First-principles data

Within PET-OMat-S (machine-learned potential), a neutral N monovacancy (V_N) (next to 6 Li and 1 Mo) in Li12WMoN8 (P-4m2) (44-atom cell, from the pure elements) is found to have an E_f of 3.10 eV. Within PBEsol, a neutral Si monovacancy (V_Si) (site 4 of 5) in Si5C (C2/m) (24-atom cell, C-rich) (remark: doubtful: it includes the strain energy of another functional's geometry) is found to have an E_f of 2.37 eV.